Computed values

| crystal | space group | functional | K<sub>0</sub> [GPa] |
|---|---|---|---|
| Ag<sub>3</sub>S<sub>2</sub>SbSe<sub>2</sub> | No. 5 | PET-OMAD-S (machine-learned potential) | 51 |